Simulation summary

Q: What does HSE give for CaCrIrO₆ [P3̄1c]?
A: The computed bandgap is 1.32 eV.

Q: What does r²SCAN give for LaPd₃Pt₂ [P6/mmm]?
A: The computed bandgap is 0.00 eV.

Task: estimate the r²SCAN result for BaPd₅Si₃ [Cmcm].
Answer: computed bandgap 0.00 eV

Q: What does HSE give for C₁₇H₁₂ClNO₂ [P1̄]?
A: The computed bandgap is 2.36 eV.

Task: estimate the HSE result for Sc₃PuS₆ [P2₁/m].
Answer: computed bandgap 1.47 eV

Task: estimate the r²SCAN result for Zn2Ga3 [C2/m].
Answer: computed bandgap 0.00 eV

Q: What does HSE give for Tl₂ZnPdF₆ [P4/mmm]?
A: The computed bandgap is 3.59 eV.

Task: estimate the HSE result for Cu2Ni3Se8 [C2/m].
Answer: computed bandgap 0.00 eV

Task: estimate the r²SCAN result for Nd₄MgRu [F4̄3m] (remark: 4f levels left out).
Answer: computed bandgap 0.00 eV

Task: estimate the r²SCAN result for Ni₅SiAs [P4/mmm].
Answer: computed bandgap 0.00 eV

Q: What does HSE give for Ba₆Cu₃N₅ [P4₂mc]?
A: The computed bandgap is 1.29 eV.

Q: What does HSE give for Rb₃GaCr₂Cl₉ [P3̄m1]?
A: The computed bandgap is 0.00 eV.

Task: estimate the r²SCAN result for Ni₈IrPt₂ [P1̄].
Answer: computed bandgap 0.00 eV

Q: What does r²SCAN give for ZrMnGa2 [P4/mmm]?
A: The computed bandgap is 0.00 eV.

Task: estimate the HSE result for Ca₂HgAs₂ [Cmc2₁].
Answer: computed bandgap 0.93 eV

Task: estimate the r²SCAN result for V₈Mo [I4/mmm].
Answer: computed bandgap 0.00 eV

Task: estimate the HSE result for NaBaFe₂F₉ [P2₁/c].
Answer: computed bandgap 5.27 eV

Task: estimate the HSE result for CoNi2Cu [Pmmm].
Answer: computed bandgap 0.00 eV

Task: estimate the r²SCAN result for Ba₅SrMg₆ [Immm].
Answer: computed bandgap 0.00 eV

Task: estimate the HSE result for Ba₂NpAmO₆ [Fm3̄m].
Answer: computed bandgap 2.32 eV

Q: What does HSE give for Mg30ZnFeO32 [P4/mmm]?
A: The computed bandgap is 3.73 eV.

Task: estimate the HSE result for Rb5GaBr6 [C2/m].
Answer: computed bandgap 4.81 eV

Task: estimate the r²SCAN result for Mn4Ga2CN [P-3m1].
Answer: computed bandgap 0.00 eV

Q: What does HSE give for Fr₃Co₂F₇ [I4/mmm]?
A: The computed bandgap is 5.14 eV.

Task: estimate the HSE result for BaTi₆O₁₃ [P1̄].
Answer: computed bandgap 4.31 eV

Task: estimate the HSE result for Ba4IrAuBr2 [P2/m].
Answer: computed bandgap 0.00 eV

Task: estimate the r²SCAN result for Pb₅Ge₃O₁₁ [P3].
Answer: computed bandgap 2.84 eV
In experiments on Pb5Ge3O11 (P3), the band gap is 3.2 eV (single crystal, approximate).

Task: estimate the r2SCAN+U result for NaLiMnCl₆ [P312].
Answer: computed bandgap 1.19 eV

Task: estimate the r²SCAN result for LiZrNiAl [F4̄3m].
Answer: computed bandgap 0.88 eV

Task: estimate the HSE result for Ba₂MgSi₂O₇ [P4̄2₁m].
Answer: computed bandgap 6.27 eV
When Ba2MgSi2O7 (phase not stated) is measured, the band gap is 7.44 eV (approximate, host of Eu-doped phosphor, photoluminescence excitation).

Q: What does r2SCAN+rVV10 give for RbCuCl₄ [C2/c]?
A: The computed bandgap is 0.88 eV.

Task: estimate the r2SCAN+rVV10 result for Y₄SbSe₃ [Cmmm].
Answer: computed bandgap 0.00 eV